Computed values

Formula, System, Functional, Shortest bond length N-Ti [Å], Longest bond length N-Ti [Å], Bond length N-In (to the adsorbate) [Å]
bare TiN(100) surface, "surface N atom (bonded to 5 Ti, and to In of the adsorbate; level with the adsorbate-free surface's top heavy atom) beside intact adsorbed InMe3, coverage 0.86 per nm²", r²SCAN+rVV10, 2.16, 2.18, 2.33